Ba2MgSn6 [P-3m1]
functional: MACE-MPA-0 (machine-learned potential)
volume: 30.7 A^3/atom

W2MoVTe8 [P3m1]
functional: SCAN+rVV10
computed HOMO-LUMO gap: 0.173 eV